Hf2FeN (R-3m) by DFT (LDA) → density of states within about 0.2 eV of the Fermi energy 0.525 states/eV per atom, mean Fermi velocity ⟨vF⟩ 3.019 10⁵ m/s, degree of spin polarisation around EF -4.13 %, maximum spin magnetic moment on a single atom 1.177 μ_B
A15 Cr3Pt, ε_biax = +2.25% in the (111) plane by AM05 → density of states within about 0.2 eV of the Fermi energy 1.470 states/eV per atom
La5Ag4Cd (P4/mmm) by vdW-DF-cx → density of states within about 0.2 eV of the Fermi energy 1.152 states/eV per atom
Na (Im-3m) by DFT (r2SCAN) → density of states within about 0.2 eV of the Fermi energy 0.438 states/eV per atom, mean Fermi velocity ⟨vF⟩ 11.32 10⁵ m/s
Cs2ScRuO6 (Fm-3m) by DFT (PBEsol) → density of states within about 0.2 eV of the Fermi energy 0.451 states/eV per atom, VRH shear modulus G 64.55 GPa, Young's modulus (Voigt–Reuss–Hill average) 166.8 GPa, elastic tensor component C11 196.5 GPa, elastic tensor component C12 101.9 GPa, elastic tensor component C44 79.51 GPa
Fe3Co4Ge2 (P-3m1) by DFT (r2SCAN) → density of states within about 0.2 eV of the Fermi energy 0.429 states/eV per atom, degree of spin polarisation around EF -21.92 %, maximum spin magnetic moment on a single atom 2.984 μ_B
RePd5 (Cmmm), (001)-plane biaxial strain: +2.4%, cell clamped out of plane by optPBE-vdW → density of states within about 0.2 eV of the Fermi energy 1.040 states/eV per atom, strain energy 21.24 meV atom⁻¹, ⟨σ∥⟩ (tension positive) 8.623 GPa
InSnSb (R3m) by hybrid DFT (HSE06) → density of states within about 0.2 eV of the Fermi energy 0.356 states/eV per atom
Au6Ga (R-3) by DFT (PBEsol) → density of states within about 0.2 eV of the Fermi energy 0.295 states/eV per atom
TiRh3 (Pm-3m), +3.6% biaxial strain in the (110) plane by DFT (r2SCAN) (remark: doubtful: the k-mesh, or the interpolation on it, may be too coarse) → density of states within about 0.2 eV of the Fermi energy 0.965 states/eV per atom
PdPtNi4B2 (Amm2), ε_biax = +0.8% in the (001) plane by OFR2 → density of states within about 0.2 eV of the Fermi energy 0.668 states/eV per atom
HfWSe4 (P2/m) by TASK → density of states within about 0.2 eV of the Fermi energy 0.496 states/eV per atom
Sc5P4S (I4/mmm), under 9 GPa by DFT (LDA) → density of states within about 0.2 eV of the Fermi energy 0.199 states/eV per atom
Ni3O (P6_322) by DFT (LDA) → density of states within about 0.2 eV of the Fermi energy 1.377 states/eV per atom, maximum spin magnetic moment on a single atom 0.000 μ_B
ZrMo2Se4Te2 (Cm), ε_biax = +3% in the (010) plane by DFT (LDA) → density of states within about 0.2 eV of the Fermi energy 0.472 states/eV per atom
PtGeO2 (P4/nmm) by TASK → density of states within about 0.2 eV of the Fermi energy 0.600 states/eV per atom
Nb4W2CoPt (R-3m) by hybrid DFT (HSE06) → density of states within about 0.2 eV of the Fermi energy 0.554 states/eV per atom, degree of spin polarisation around EF -26.55 %, maximum spin magnetic moment on a single atom 1.980 μ_B
Na2FeRuS6 (R-3) by TM → density of states within about 0.2 eV of the Fermi energy 0.732 states/eV per atom, degree of spin polarisation around EF 8.44 %, maximum spin magnetic moment on a single atom 1.887 μ_B
Ta2Ni (I4/mmm) by DFT (LDA) → density of states within about 0.2 eV of the Fermi energy 0.966 states/eV per atom, mean Fermi velocity ⟨vF⟩ 3.801 10⁵ m/s
PtCuGaZn (F-43m) by DFT (PBEsol) → density of states within about 0.2 eV of the Fermi energy 0.278 states/eV per atom, mean Fermi velocity ⟨vF⟩ 11.30 10⁵ m/s, elastic tensor component C11 163.6 GPa, elastic tensor component C12 168.4 GPa, elastic tensor component C44 71.97 GPa
TiCoPtAl (F-43m), -1.2% uniaxial strain along [001] by DFT (PBEsol) → density of states within about 0.2 eV of the Fermi energy 0.798 states/eV per atom, mean Fermi velocity ⟨vF⟩ 2.217 10⁵ m/s, degree of spin polarisation around EF -10.43 %, maximum spin magnetic moment on a single atom 1.214 μ_B, magnetocrystalline anisotropy energy E_MCA (positive favors an easy axis) 0.044 meV atom⁻¹, uniaxial magnetocrystalline anisotropy constant Ku (positive for easy axis) 0.517 MJ/m³
TiW4 (I4/m) by optPBE-vdW → density of states within about 0.2 eV of the Fermi energy 0.567 states/eV per atom
GaSnBi (I4mm), ε_biax = -1% in the (100) plane by DFT (PBEsol) → density of states within about 0.2 eV of the Fermi energy 0.504 states/eV per atom, mean Fermi velocity ⟨vF⟩ 11.19 10⁵ m/s, strain energy 0.754 meV atom⁻¹, ⟨σ∥⟩ (tension positive) -0.442 GPa
VCo3Ge3Si (R3) by hybrid DFT (HSE06) → density of states within about 0.2 eV of the Fermi energy 0.336 states/eV per atom
Ti5Mg3 (Cmmm) by rMS-RPBEl → density of states within about 0.2 eV of the Fermi energy 1.469 states/eV per atom
La2Ag3Au (Pmm2) by vdW-DF-cx → density of states within about 0.2 eV of the Fermi energy 0.860 states/eV per atom
Pd2InPb3 (Fmm2) by HSEsol → density of states within about 0.2 eV of the Fermi energy 0.331 states/eV per atom
Ba2BiPbS6 (P4/mmm) by BLYP → density of states within about 0.2 eV of the Fermi energy 0.802 states/eV per atom
WInOCl4 (C2/m), with the lattice vectors of WInOBr4 by DFT (LDA) (remark: doubtful: the average over energy may be far from the value at the Fermi level itself, and can even change the other way) → density of states within about 0.2 eV of the Fermi energy 0.734 states/eV per atom
CoCu2 (P-3m1) by DFT (PBEsol) → density of states within about 0.2 eV of the Fermi energy 0.778 states/eV per atom, mean Fermi velocity ⟨vF⟩ 3.924 10⁵ m/s, degree of spin polarisation around EF -54.79 %, maximum spin magnetic moment on a single atom 1.495 μ_B, magnetocrystalline anisotropy energy E_MCA (positive favors an easy axis) 0.017 meV atom⁻¹, uniaxial magnetocrystalline anisotropy constant Ku (positive for easy axis) 0.253 MJ/m³
Ir3PtPd (R3m), under 2.5 GPa by DFT (PBEsol) → density of states within about 0.2 eV of the Fermi energy 1.259 states/eV per atom
Ta3Bi4 (I4/mmm), with the lattice vectors of Ta3Sb4 by MS-B86bl → density of states within about 0.2 eV of the Fermi energy 0.506 states/eV per atom